Crystal & Space group & Method & Result \\
\hline
tetragonal VScGe & I4/mmm, No. 139 & DFT (r2SCAN) & electron occupation of the 3d subshell per scandium atom 1.8; Sc 3d-band center vs. E$_{F}$ (occupied states) -1.75 eV; electron occupation of the 3d subshell per vanadium atom 3.9; V 3d-band center vs. E$_{F}$ (occupied states) -1.37 eV; electron occupation of the 4s subshell per germanium atom 1.4; Ge 4s-band center vs. E$_{F}$ (occupied states) -8.76 eV \\
WNiIr2 & I4/mmm & DFT (r2SCAN) & electron occupation of the 5d subshell per tungsten atom 4.8; W 5d-band center vs. E$_{F}$ (occupied states) -3.69 eV; electron occupation of the 3d subshell per nickel atom 8.8; Ni 3d-band center vs. E$_{F}$ (occupied states) -1.92 eV; electron occupation of the 5d subshell per iridium atom 7.9; Ir 5d-band center vs. E$_{F}$ (occupied states) -3.67 eV \\
monoclinic Dy$_{2}$(SO$_{3}$)$_{2}$(SO$_{4}$)·2H$_{2}$O & C2/c, No. 15 & DFT (r2SCAN) & electron occupation of the 2p subshell per oxygen atom 4.9; oxygen 2p band centre (filled states only, valence band top at zero) -3.44 eV \\
orthorhombic Ru$_{4}$Er$_{3}$Si$_{12}$ & Cmce, No. 64 & DFT (r2SCAN) & electron occupation of the 5d subshell per erbium atom 2.2; Er 5d-band center vs. E$_{F}$ (occupied states) -3.81 eV; electron occupation of the 4d subshell per ruthenium atom 7.6; Ru 4d-band center vs. E$_{F}$ (occupied states) -3.36 eV; electron occupation of the 3p subshell per silicon atom 2.7; Si 3p-band center vs. E$_{F}$ (occupied states) -4.67 eV \\
orthorhombic CoV$_{3}$N & Cmcm, No. 63 & DFT (r2SCAN) & electron occupation of the 3d subshell per vanadium atom 3.8; V 3d-band center vs. E$_{F}$ (occupied states) -2.29 eV; electron occupation of the 3d subshell per cobalt atom 7.7; Co 3d-band center vs. E$_{F}$ (occupied states) -2.63 eV; electron occupation of the 2p subshell per nitrogen atom 4.1; N 2p-band center vs. E$_{F}$ (occupied states) -6.39 eV \\
BaIn3Al & I4mm & DFT (r2SCAN) & electron occupation of the 3p subshell per aluminum atom 2.4; Al 3p-band center vs. E$_{F}$ (occupied states) -2.94 eV \\
Sr3Ga3Ge2 & Cmcm & DFT (r2SCAN) & electron occupation of the 4p subshell per germanium atom 3.4; Ge 4p-band center vs. E$_{F}$ (occupied states) -2.76 eV \\
orthorhombic HgCsPO$_{4}$ & Pnma, No. 62 & DFT (r2SCAN) & electron occupation of the 2p subshell per oxygen atom 5.1; oxygen 2p band centre (filled states only, valence band top at zero) -2.58 eV \\
TmRuGe & Pnma & DFT (r2SCAN) & electron occupation of the 4p subshell per germanium atom 2.8; Ge 4p-band center vs. E$_{F}$ (occupied states) -3.25 eV \\
Ag2Te2S5 & Ima2 & r²SCAN+rVV10 & electron occupation of the 4d subshell per silver atom 9.8; silver 4d band centre (filled states only, valence band top at zero) -3.12 eV; electron occupation of the 5s subshell per tellurium atom 1.8; tellurium 5s band centre (filled states only, valence band top at zero) -12.06 eV; electron occupation of the 5p subshell per tellurium atom 3.1; electron occupation of the 3p subshell per sulfur atom 4.6 \\
orthorhombic Zn$_{2}$Rh & Fddd, No. 70 & DFT (r2SCAN) & electron occupation of the 4d subshell per rhodium atom 8.8; Rh 4d-band center vs. E$_{F}$ (occupied states) -2.05 eV; electron occupation of the 3d subshell per zinc atom 10; Zn 3d-band center vs. E$_{F}$ (occupied states) -7.16 eV \\
Y2Zn3Ge & Fmmm & DFT (r2SCAN) & electron occupation of the 4d subshell per yttrium atom 2.5; Y 4d-band center vs. E$_{F}$ (occupied states) -2.14 eV; electron occupation of the 3d subshell per zinc atom 9.9; Zn 3d-band center vs. E$_{F}$ (occupied states) -7.51 eV; electron occupation of the 4s subshell per germanium atom 1.5; Ge 4s-band center vs. E$_{F}$ (occupied states) -8.95 eV \\